Simulation summary

Sn₂TiZrSe₈, 2D slab by LDA → ionization potential (IP) 5.93 eV
BN, 2D slab, uniaxial ε = +2.4% along the shortest lattice translation by HSEsol → ionization potential (IP) 6.71 eV